First-principles data

[rev-vdW-DF2] surface step IrCl3* + B* → IrCl2* + BCl* on an Ir(111) slab carrying 21.3 preadsorbed B atoms per nm², periodic surface cell of 1.03 square nanometres (remark: this method missed its lab check on clean surfaces' barriers; the surface itself rearranges; it may split as it lands; the saddle has no imaginary mode on a rigid slab; the layer rearranges into a higher form than its reference, and a lower one may exist; the search may have missed a lower arrangement of the layer; the barrier may be too low, as DFT didn't follow the whole path): activation energy relative to the separately adsorbed reactants = 0.38 eV
[RPBE//rev-vdW-DF2] surface reaction Al(CH3)3Cl(ads) + NiCl(ads) → Al(CH3)2Cl(ads) + Ni(CH3)Cl(ads) on Al-terminated Ni2Al3(10-11) (remark: the barrier may be far too high, as the path may not begin at the reactant's lowest pose; only an estimate, as no saddle converged): activation energy relative to the separately adsorbed reactants = 2.05 eV
[rev-vdW-DF2] the reaction Ru(Cp)* + H* → Ru* + CpH* on Al-terminated RuAl(100) (remark: this method missed its lab check; the saddle is only one stage's, and another may be higher; DFT didn't follow the whole path; the saddle is mainly another motion than the bond's breaking): activation energy relative to the separately adsorbed reactants = 2.37 eV
[optB88-vdW//rev-vdW-DF2] the reaction MoCl4* + SiI3* → MoCl3* + SiClI3* on Mo/Si-terminated tetragonal MoSi2(110) (remark: the same calculation in rev-vdW-DF2 missed its lab check): activation energy relative to the separately adsorbed reactants = 1.20 eV